We ran r²SCAN+rVV10 on a top Hf atom (originally bonded to 6 F) carrying 2 H (the surface has 2 F fewer) on HfF<sub>4</sub> (-111) surface (1.78 nm² cell) and found that its net Bader charge on the Hf atom is 2.76 e, its sum of the Bader charges of the ligands is -1.09 e, its Δz of the Hf atom (positive outward) is -0.33 angstrom, its shortest surface bond of the Hf atom is 2.09 angstrom and its number of unbroken bonds between the Hf atom and the surface is 3.
When the gas-phase ligand exchange NiCl2 + SiH3N(CH3)2 → Ni(N(CH3)2)Cl + SiH3Cl is calculated with transition-state theory with Eckart tunneling on PW6B95-D3(BJ)//ωB97X-D3(BJ) (remark: not checked against measurements; the pair may be trapped as a complex), the log10 k at 100 °C (high-pressure limit, k in cm³ molecule⁻¹ s⁻¹) is -15.2, the log10 k at 200 °C (high-pressure limit, k in cm³ molecule⁻¹ s⁻¹) is -15.0, the log10 k at 300 °C (high-pressure limit, k in cm³ molecule⁻¹ s⁻¹) is -14.8 and the log10 k at 400 °C (high-pressure limit, k in cm³ molecule⁻¹ s⁻¹) is -14.7.